We ran DD-r²SCAN + one-dimensional multiphonon theory with HSE06 coupling on a fluorine–silicon defect pair (Fᵢ–Si_C) in 4H-silicon carbide (h configuration on the C sublattice, M(q = +1) = 0 μ_B, M(q = 0) = 1 μ_B, with the q = +1 state metastable) (remark: one charge is never the lowest (negative U); the carrier changes its orbital on the way; one vibration describes it poorly; such values missed their lab check badly, and real capture can be far faster) and found that its direct multiphonon capture cross-section at 300 K (hole capture at charge 0) is 1.1e-16 cm².
When a single O atom adsorbed on Pt(100) is calculated with transition-state theory on PBEsol with r²SCAN+rVV10's prefactor (remark: the same calculation in r2SCAN+rVV10 missed its lab check on barriers), the rate per path of hopping in the easiest direction (25 °C) is 1.1e+08 s⁻¹, the rate per path of hopping in the easiest direction (100 °C) is 9.7e+08 s⁻¹, the rate per path of hopping in the easiest direction (250 °C) is 1.2e+10 s⁻¹ and the rate per path of hopping in the easiest direction (400 °C) is 4.7e+10 s⁻¹.
When the band of the O-H stretch of weakly hydrogen-bonded OH bonded to Si (one mode per cell) at the reacting site before the step Si-O-H* + HfCl4 → Si-O-HfCl3* + HCl (earlier: SiCl4 binds at O-H and loses Cl as HCl, then H2O replaces the grafted group's Cl with OH, releasing HCl (three times)) on Q³ α-cristobalite SiO₂(101) surface (4.9 SiOH nm⁻²) (cell area 1.6 nm²) is calculated with r²SCAN+rVV10 (remark: such values missed their lab check in r2SCAN+rVV10; rough for a hydrogen-bonded group), the anharmonic wavenumber (Morse estimate) is 3565 cm-1.
We ran harmonic transition-state theory on optB88-vdW//rev-vdW-DF2 on the elementary step Zn(C₂H₅)₂* + * → Zn(C₂H₅)* + C₂H₅* on W(110) (remark: the same calculation in rev-vdW-DF2 missed its lab check on barriers; it probably has a faster way to split) and found that its log10 of the forward rate constant in s⁻¹ (200 °C) is 12.6, its log10 of the forward rate constant in s⁻¹ (300 °C) is 12.6, its log10 of the forward rate constant in s⁻¹ (400 °C) is 12.6, its log10 of the backward rate constant in s⁻¹ (300 °C, per site at unit coverages) is 6.0 and its log10 of the reaction probability per collision from the gas (300 °C) is 0.0.
When an In atom (bonded to 5 O; 2.55 Å from the defect) (the higher in coupling of 2 such) at interstitial H (charge +1; as a hydroxyl; nearest metals In at 2.5 Å, In at 2.6 Å, In at 2.6 Å, In at 2.7 Å and In at 3.2 Å) in amorphous In-Ga-Zn-O (In:Ga:Zn = 10:1:1) is calculated with LAK on r²SCAN geometries (remark: such values missed their lab check, which had only other elements; a learned potential made the glass; the sign means little, as η is near 1), the quadrupole coupling C_Q of ¹¹⁵In is 140 MHz.
When the reaction 2 NiCp2(g) + 3/2 [AlCl3]2(g) + 13/2 H2(g) → Ni2Al3(s) + 4 CpH(g) + 9 HCl(g) is calculated with ωB97M(2) with measured sublimation enthalpies and rev-vdW-DF2's formation energy of the solid (remark: the same calculation in ωB97M-V missed its lab check), the reaction enthalpy at 298 K is 8.56 eV.
When a Ga dangling bond (backed by three As) with Si in place of the Ga near the interface of Al2O3 on In0.5Ga0.5As(110) (In₀.₅Ga₀.₅As side, 1.1 Å from interface 1, i.e. the upper (110) face of In₀.₅Ga₀.₅As meeting Al₂O₃) is calculated with r2SCAN meta-GGA (remark: one site in one model; not checked against measurements), the passivation reaction energy (negative if exothermic) exchanging atoms with Si and α-Ga (Fermi level at mid-gap of In0.5Ga0.5As) is 1.09 eV.
We ran r2SCAN meta-GGA on the bcc Mo Σ3(110) twist GB with Ni solute (taking the place of molybdenum atoms, 4.75 solute atoms per square nanometre) and found that its shortest Ni-Mo distance is 2.56 Å, its shortest Ni-Ni distance is 2.73 Å, its Bader charge of the Ni solute is -0.41 e and its expansion normal to the boundary, relative to the clean one is -0.17 Å.
When Na on Mg's site next to a vacancy of Mg in MgO in Fm-3m (charge 0, spin 3/2, about Cs symmetry, nucleus: Na with 6 O at 2.21 to 2.25 Å, part of the defect, 2.25 Å from the atom with the most spin) is calculated with r²SCAN on HSE06 geometries, the quadrupole coupling eQVzz/h of ²³Na is -1.57 MHz and the net spin on the atom (in its Voronoi cell) is -0.003 electrons.
We ran r2SCAN meta-GGA on a near-interfacial V_Si center in a SiO₂-on-Si(111) stack (4.9 Å deep on the Si side of interface 1, 4 Si bonds at the site) (remark: one site in one model; a nearby site is lower; a lower state of another sort isn't counted; the same calculation in HSE06 missed its lab check) and found that its effective correlation energy U (charge 0) is 0.74 eV.
When an adatom of Cr on free-standing monolayer InSe is calculated with HSE06 hybrid DFT (remark: the defect holds the carrier little better than the perfect sheet does; such values missed their lab check), the transition level above valence band (+2/+1) is -0.33 eV, the transition level below conduction band (+2/+1) is 2.60 eV and the transition level relative to the vacuum level (+2/+1) is -6.76 eV.
We ran rev-vdW-DF2 on the reaction RuCp2* → Ru(cyclo[CCHCHCHCH])(Cp)* + H* on Ru(10-15) precovered with 1.8 (Cp) per nm² (surface cell area 1.69 nm²) (remark: this method missed its lab check on clean surfaces' barriers; it binds differently on the clean surface) and found that its energy of the transition state less that on the clean surface, both relative to the gas is 1.13 eV.